First-principles data

Compound & Space group & Case & Method & Remark & Result \\
\hline
RuCo2Ni2 & C2/m & (100) surface, 7.2 Å film & optPBE-vdW & - & density of states N(E) averaged over approximately EF ± 0.2 eV 1.664 states/eV per atom; spin polarisation in the vicinity of the Fermi level -36.18 %; maximum local spin moment 1.528 μB \\
Pd₅Cu₂Sb & Fmmm, No. 69 & neutral Pd vacancy (site 1 of 3), 32-atom supercell, referenced to the pure elements & OFR2 & doubtful: it includes the strain energy of another functional's geometry & energy of formation 0.87 eV \\
Ca₂Pd₆As₃ & P-62m, No. 189 & - & rev-vdW-DF2 & - & density of states N(E) averaged over approximately EF ± 0.4 eV 0.359 states/eV per atom \\
Sr₂Pt₄Si₃ & C2, No. 5 & - & AM05 & doubtful: the cell's symmetry or starting geometry may have kept it from a lower structure & density of states N(E) averaged over approximately EF ± 0.4 eV 0.543 states/eV per atom \\
CdS (11-20) surface & R3m, No. 160 & 6.2-Å-thick slab & DFT (LDA) & doubtful: it includes the strain energy of another functional's geometry & surface energy per unit area 0.54 J m-2 \\
Ge7Si7C2 & P1 & In substituting for Si (site 2 of 7), 1 in 14 & rev-vdW-DF2 & doubtful: it includes the strain energy of another functional's geometry & energy of substitution 1.12 eV \\
CuAg₃Cd₂Ge₂S₂Te₆ & P1, No. 1 & - & MACE-MPA-0 (machine-learned potential) & - & incompressibility 38 GPa \\
CaInVF₆ & P312, No. 149 & - & DFT-PBEsol & - & cell length a 5.662 Å; c-axis lattice parameter 5.655 Å \\
KP (1 0 0) surface & P2₁2₁2₁, No. 19 & 9.0-Å-thick slab & DFT (r2SCAN) & - & avg. NN distance rNN 2.696 Å; slab thickness between the outermost nuclei 8.164 Å; closest atom–atom distance 2.116 Å \\
Hf₂ZrS₄Te₂ & C2/m, No. 12 & 2D form, number of layers: 1 & rev-vdW-DF2 & - & EA 5.02 eV \\
MoAl₄ & Cm, No. 8 & - & N12 & - & density of states N(E) averaged over approximately EF ± 0.4 eV 0.364 states/eV per atom \\
Sb₈Se₅STe₆ & Cm, No. 8 & - & rev-vdW-DF2 & - & average distance d_avg from Se to the 3 nearest atoms 2.848 Å; average distance d_avg from S to the 3 nearest atoms 2.722 Å \\
CoPd₃Si₄ & Pm, No. 6 & - & DFT (LDA) & - & density of states N(E) averaged over approximately EF ± 0.4 eV 0.285 states/eV per atom \\
Ca₃Pd₂Ga₃Ge & P-62m, No. 189 & - & HSE12 & - & calculated bandgap 0.00 eV \\
TaW₃S₇Se & Cm, No. 8 & substitutional Sb on the S site (site 2 of 7), sublattice concentration 1/14 & rVV10 & - & density of states N(E) averaged over approximately EF ± 0.4 eV 0.427 states/eV per atom \\
Sc2S2BrI & - & neutral Sc vacancy (next to 2 I and 4 S) in a sheet, 36-atom cell & DFT (r2SCAN) & - & total magnetization of the cell 1 μB; maximum local spin moment 0.161 μB \\
KInTe₂ & I4/mcm, No. 140 & neutral K vacancy, calculated in a cell of 32 atoms & mBEEF & doubtful & total magnetization of the cell 0.924 μB \\
La₃Cu (1 1 0) surface & P4/mmm, No. 123 & 10.3-Å-thick slab & DFT (r2SCAN) & - & density of states N(E) averaged over approximately EF ± 0.2 eV 1.228 states/eV per atom \\
SrYAu₂Zn₂ (11-20) surface & P-3m1, No. 164 & 6.8-Å-thick slab & DFT (r2SCAN) & - & electron work function 3.37 eV \\
Cu₂CrS₄ & P-42m, No. 111 & 2D form, layer count 2 & hybrid DFT (HSE06) & doubtful: the run may have ended in a false, metastable or unconverged electronic or spin state & calculated bandgap 1.18 eV \\
Rh4CuAl5 & P4/mmm & (110) surface, 8.4 Å film & HISS & - & density of states N(E) averaged over approximately EF ± 0.2 eV 0.302 states/eV per atom \\
Cd₂Zn₃SSe₄ (1 0 0) surface & C2, No. 5 & 4.6-Å-thick slab & hybrid DFT (HSE06) & - & calculated bandgap 2.33 eV \\
6R-TaS₂ & - & substitutional Au on the Ta site (site 1 of 2), sublattice concentration 1/8 & hybrid DFT (HSE06) & - & density of states N(E) averaged over approximately EF ± 0.4 eV 0.398 states/eV per atom \\
TaMnNi₆ & P4/mmm, No. 123 & - & BEEF-vdW & - & density of states N(E) averaged over approximately EF ± 0.4 eV 0.650 states/eV per atom; spin polarisation in the vicinity of the Fermi level 11.81 %; maximum local spin moment 3.617 μB \\